Task: estimate the r2SCAN meta-GGA result for the (112) GaCo2Fe8 surface (space group C2/m).
Answer: E_vac − EF 4.81 eV

Task: estimate the r2SCAN+rVV10 result for the (010) surface of Ca2LaIr (space group Cmcm).
Answer: E_vac − EF 2.92 eV

Task: estimate the r2SCAN meta-GGA result for the (10-17) UThC2 surface (space group R-3m).
Answer: E_vac − EF 2.55 eV

Task: estimate the r2SCAN meta-GGA result for the (101) Ir2Tb2Ge surface (space group C2/c).
Answer: E_vac − EF 3.62 eV

Q: What does r2SCAN meta-GGA give for the (10-11) Pb2GaCo3 surface (space group P6/mmm)?
A: The E_vac − EF is 3.98 eV.

Q: What does r2SCAN meta-GGA give for the (012) In2Au2Sr surface (space group Pnma)?
A: The E_vac − EF is 3.46 eV.

Q: What does r2SCAN+rVV10 give for the (100) InSb surface (space group P4/nmm)?
A: The E_vac − EF is 4.29 eV.
In experiments on InSb (F-43m), the work function is 4.77 eV (300 K, photoelectric emission).

Task: estimate the r2SCAN meta-GGA result for the (103) CoMnB surface (space group Fmmm).
Answer: E_vac − EF 4.66 eV

Q: What does r2SCAN meta-GGA give for the (110) surface of Mo2O3 (space group P4/mbm)?
A: The E_vac − EF is 5.63 eV.

Task: estimate the r2SCAN meta-GGA result for the (116) Au4Cu3Mg surface (space group I4/mmm).
Answer: E_vac − EF 4.48 eV

Q: What does r2SCAN meta-GGA give for the (11-20) GaCo4Fe surface (space group P3m1)?
A: The E_vac − EF is 4.87 eV.

Task: estimate the r2SCAN meta-GGA result for the (331) Zr4HfO surface (space group C2/c).
Answer: E_vac − EF 3.10 eV

Q: What does r2SCAN meta-GGA give for the (121) CuPd2Ti surface (space group Pmmn)?
A: The E_vac − EF is 4.51 eV.

Q: What does r2SCAN meta-GGA give for the (010) PtGd2 surface (space group Pnma)?
A: The E_vac − EF is 3.17 eV.

Q: What does r2SCAN meta-GGA give for the (102) In4NiMg surface (space group I4/mcm) (spin polarization neglected)?
A: The E_vac − EF is 4.06 eV.

Q: What does r2SCAN meta-GGA give for the (100) Ti4N5 surface (space group I4/m)?
A: The E_vac − EF is 4.30 eV.

Q: What does r2SCAN+rVV10 give for the (0001) Ta2Te3 surface (space group P63/mmc)?
A: The E_vac − EF is 4.37 eV.

Q: What does r2SCAN meta-GGA give for the (001) Ni2DyP2 surface (space group I4/mmm) (spin polarization neglected)?
A: The E_vac − EF is 2.75 eV.

Task: estimate the r2SCAN meta-GGA result for the (30-1) Au2La5 surface (space group C2/c).
Answer: E_vac − EF 2.82 eV

Q: What does r2SCAN meta-GGA give for the (110) B2 ZnSm surface?
A: The E_vac − EF is 3.32 eV.

Task: estimate the r2SCAN meta-GGA result for the (20-25) Pt3La2Ge surface (space group R-3m).
Answer: E_vac − EF 3.01 eV

Q: What does r2SCAN meta-GGA give for the (109) surface of Mn4Fe2Ga3 (space group I4/mmm)?
A: The E_vac − EF is 4.50 eV.

Task: estimate the r2SCAN meta-GGA result for the (20-1) CoNd2Ge2 surface (space group C2/m).
Answer: E_vac − EF 2.54 eV

Task: estimate the r2SCAN meta-GGA result for the (113) Ni6VGe surface (space group P4/mmm).
Answer: E_vac − EF 4.87 eV